Simulation summary

We ran r²SCAN on Mn2PN3 (space group #36) and found that its volume is 11 Å³/atom. When BaGa3Te4 (space group #166) is calculated with r2SCAN+rVV10, the calculated least direct gap is 1.21 eV. When LaCeNi4As4 (space group #123) is calculated with r²SCAN, the largest atomic moment is 0.86 μB, the magnetisation is 0.00 T, the size of the spin polarisation at Fermi level is 0.0 % and the lead of parallel spins over the best other order is -11 meV per magnetic atom. We ran r²SCAN on Na3WO3F3 (space group #146) and found that its bulk modulus is 52 GPa.